Crystal & Symmetry & Case & Theory & Remark & Result \\
\hline
CsScMnI6 & P312, no. 149 & -3% biaxial strain in the (0001) plane & PBEsol & - & volume 43.8 Å³/atom \\
1T-niobium disulphide & - & at 1 GPa & HLE17 & - & density of states within about 0.2 eV of the Fermi level 0.685 states/eV per atom; mean Fermi velocity 3.856 10⁵ m/s \\
Zr8Ir5RhFe2 & Cm, no. 8 & - & HISS & - & density of states within about 0.4 eV of the Fermi level 0.521 states/eV per atom \\
CsBaHgBi & F-43m & - & HSE06 & - & density 6.711 g/cm³; mean distance to the nearest neighbour 3.794 Å; lattice constant a 8.762 Å; mean distance from the Cs site to its 8 nearest neighbours 3.794 Å \\
TiCrPd4 & C2/m, no. 12 & - & AM05 & not the ground state; doubtful: it includes the strain energy of another functional's geometry & formation energy -0.33 eV/atom \\
Ti2Si3C5 & I-4m2, no. 119 & on the lattice of Hf2Si3C5 & HSE06 & - & calculated band gap 1.12 eV \\
C10H4Br2N4S4 & P2_1/c, no. 14 & at 4 GPa & r2SCAN+rVV10 & - & hole mass (harmonic mean over directions) 1.018 m_e \\
C6H10INO2 & P-1, no. 2 & at 4 GPa & HSE06+D3(BJ) & - & calculated smallest direct gap 5.018 eV; hole mass (harmonic mean over directions) 2.302 m_e \\